First-principles data

## orthorhombic Ca₂Ga₂O₅ (No. 46), Cu substituting for Ga (6-fold site), 1 in 8
HSE06 hybrid DFT results
substitution energy: 4.22 eV

## thortveitite-type Sc₂Ge₂O₇ (No. 12), vanadium substituting for Ge, 1 in 6
r2SCAN meta-GGA results
substitution energy: -2.11 eV

## rhombohedral FeZnSn₂O₆ (No. 146), Co substituting for Fe, 1 in 4
DFT-LDA results
remark: doubtful: it includes the strain energy of another functional's geometry
substitution energy: 0.87 eV

## In7NP6 (Cm), As substituting for P (site 3 of 3), 1 in 12
r2SCAN meta-GGA results
substitution energy: 0.02 eV